According to DFT-r2SCAN, Li2Rh3As in No. 129 has a V/N of 12.4 Å³ per atom.

According to DFT-r2SCAN, Zr3Ni2CuSn3 in No. 156 has a V/N of 19.3 Å³ per atom.

At the DFT-r2SCAN level, PbSb2Te4 in No. 166 (carriers: holes, per-atom: 0.05) shows a r2SCAN-calculated critical temperature for superconductivity at a hole doping level of 0.05 per atom of 0.3 K, a r2SCAN-based critical temperature for superconductivity in anisotropic theory under p-type doping of 0.05 holes per atom of 0.4 K, a r2SCAN λep at a hole doping of 0.05 h⁺/atom of 0.41 and an ω_log (r2SCAN, 0.05 holes/atom) of 7.5 meV.

According to DFT-r2SCAN, Ta3VB8 in No. 69 has a mass density of 10.62 g cm⁻³, a cohesion energy of 7.21 eV per atom and a DOS at EF of 0.298 per eV per atom.